DFT results

Q: What does transition-state theory on ωB97M(2)//PBE0-D3(BJ) give for the gas-phase reaction SiH3(NMe2) + NH3 → SiH3(NH2) + HNMe2 (remark: not checked against measurements; the barrier from the reactants' complex may be much higher)?
A: The log10 k_eff (s⁻¹) per molecule at 100 Pa co-reactant pressure and 200 °C is -10.6, the log10 k_eff (s⁻¹) per molecule at 100 Pa co-reactant pressure and 300 °C is -8.4 and the log10 k_eff (s⁻¹) per molecule at 100 Pa co-reactant pressure and 400 °C is -6.9.

Q: What does transition-state theory on r2SCAN-D4//PBE0-D3(BJ) give for the gas-phase reaction Mo(NMe2)6 + H2O → Mo(NMe2)5(OH) + HNMe2 (remark: not checked against measurements; the barrier from the reactants' complex may be much higher)?
A: The log10 k_eff (s⁻¹) per molecule at 100 Pa co-reactant pressure and 200 °C is -17.0, the log10 k_eff (s⁻¹) per molecule at 100 Pa co-reactant pressure and 300 °C is -13.7 and the log10 k_eff (s⁻¹) per molecule at 100 Pa co-reactant pressure and 400 °C is -11.3.

Q: What does transition-state theory on r2SCAN-D4//PBE0-D3(BJ) give for the gas-phase reaction Zr(OMe)4 + H2S → Zr(OMe)3(SH) + MeOH (remark: not checked against measurements; the saddle lies below the separated products; the barrier from the reactants' complex may be much higher)?
A: The log10 k_eff (s⁻¹) per molecule at 100 Pa co-reactant pressure and 200 °C is 2.9, the log10 k_eff (s⁻¹) per molecule at 100 Pa co-reactant pressure and 300 °C is 2.9 and the log10 k_eff (s⁻¹) per molecule at 100 Pa co-reactant pressure and 400 °C is 3.0.

Q: What does transition-state theory on CCSD(T)//PBE0-D3(BJ) give for the gas-phase reaction Al(NEt2)3 + H2O → Al(NEt2)2(OH) + HNEt2 (remark: not checked against measurements; the saddle lies below the separated products; the reactants first form a complex; the barrier from the reactants' complex may be much higher)?
A: The log10 k_eff (s⁻¹) per molecule at 100 Pa co-reactant pressure and 300 °C is 6.4 and the log10 k_eff (s⁻¹) per molecule at 100 Pa co-reactant pressure and 400 °C is 5.7.

Task: estimate the transition-state theory on ωB97M-V//PBE0-D3(BJ) result for the gas-phase reaction Nb(NtBu)(NEt2)3 + HF → Nb(NtBu)F(NEt2)2 + HNEt2 (remark: not checked against measurements; the reactants first form a complex; the barrier from the reactants' complex may be much higher).
Answer: log10 k_eff (s⁻¹) per molecule at 100 Pa co-reactant pressure and 200 °C 6.1, log10 k_eff (s⁻¹) per molecule at 100 Pa co-reactant pressure and 300 °C 5.4 and log10 k_eff (s⁻¹) per molecule at 100 Pa co-reactant pressure and 400 °C 4.9

Task: estimate the transition-state theory on ωB97M-V//PBE0-D3(BJ) result for the gas-phase reaction Ga(Me-amd) + H2O → Ga(OH) + HMe-amd (Me-amd: N,N'-dimethylacetamidinato) (remark: not checked against measurements; the saddle lies below the separated products; the reactants first form a complex; the barrier from the reactants' complex may be much higher).
Answer: log10 k_eff (s⁻¹) per molecule at 100 Pa co-reactant pressure and 200 °C 3.8, log10 k_eff (s⁻¹) per molecule at 100 Pa co-reactant pressure and 300 °C 3.4 and log10 k_eff (s⁻¹) per molecule at 100 Pa co-reactant pressure and 400 °C 3.2

Q: What does transition-state theory on PBE0-D3(BJ) give for the gas-phase reaction TiEt4 + H2O → TiEt3(OH) + C2H6 (remark: not checked against measurements; the barrier from the reactants' complex may be much higher)?
A: The log10 k_eff (s⁻¹) per molecule at 100 Pa co-reactant pressure and 200 °C is 0.1, the log10 k_eff (s⁻¹) per molecule at 100 Pa co-reactant pressure and 300 °C is 0.3 and the log10 k_eff (s⁻¹) per molecule at 100 Pa co-reactant pressure and 400 °C is 0.5.

Q: What does transition-state theory on ωB97M(2)//PBE0-D3(BJ) give for the gas-phase reaction RhCp(cod) + NH3 → Rh(NH2)(cod) + CpH (cod: 1,5-cyclooctadiene) (remark: not checked against measurements; the saddle lies below the separated products; the barrier from the reactants' complex may be much higher)?
A: The log10 k_eff (s⁻¹) per molecule at 100 Pa co-reactant pressure and 200 °C is -17.5, the log10 k_eff (s⁻¹) per molecule at 100 Pa co-reactant pressure and 300 °C is -13.4 and the log10 k_eff (s⁻¹) per molecule at 100 Pa co-reactant pressure and 400 °C is -11.1.

Task: estimate the transition-state theory on r2SCAN-D4//PBE0-D3(BJ) result for the gas-phase reaction W(NMe2)6 + NH3 → W(NH2)(NMe2)5 + HNMe2 (remark: not checked against measurements; the barrier from the reactants' complex may be much higher).
Answer: log10 k_eff (s⁻¹) per molecule at 100 Pa co-reactant pressure and 200 °C -25.3, log10 k_eff (s⁻¹) per molecule at 100 Pa co-reactant pressure and 300 °C -20.6 and log10 k_eff (s⁻¹) per molecule at 100 Pa co-reactant pressure and 400 °C -17.2

Task: estimate the transition-state theory on ωB97M-V//PBE0-D3(BJ) result for the gas-phase reaction Ag(dmap) + H2O → Ag(OH) + Hdmap (dmap: 1-dimethylamino-2-propoxo) (remark: not checked against measurements; the saddle lies below the separated products; the reactants first form a complex; the barrier from the reactants' complex may be much higher).
Answer: log10 k_eff (s⁻¹) per molecule at 100 Pa co-reactant pressure and 200 °C 4.0, log10 k_eff (s⁻¹) per molecule at 100 Pa co-reactant pressure and 300 °C 4.6 and log10 k_eff (s⁻¹) per molecule at 100 Pa co-reactant pressure and 400 °C 5.1

Q: What does transition-state theory on ωB97M(2)//PBE0-D3(BJ) give for the gas-phase reaction InCp + H2O → In(OH) + CpH (remark: not checked against measurements; the barrier from the reactants' complex may be much higher)?
A: The log10 k_eff (s⁻¹) per molecule at 100 Pa co-reactant pressure and 200 °C is -4.9, the log10 k_eff (s⁻¹) per molecule at 100 Pa co-reactant pressure and 300 °C is -3.5 and the log10 k_eff (s⁻¹) per molecule at 100 Pa co-reactant pressure and 400 °C is -2.5.

Task: estimate the transition-state theory on ωB97M-V//PBE0-D3(BJ) result for the gas-phase reaction ZnEt2 + HF → ZnEtF + C2H6 (remark: not checked against measurements; the barrier from the reactants' complex may be much higher).
Answer: log10 k_eff (s⁻¹) per molecule at 100 Pa co-reactant pressure and 200 °C -0.6, log10 k_eff (s⁻¹) per molecule at 100 Pa co-reactant pressure and 300 °C 0.1 and log10 k_eff (s⁻¹) per molecule at 100 Pa co-reactant pressure and 400 °C 0.5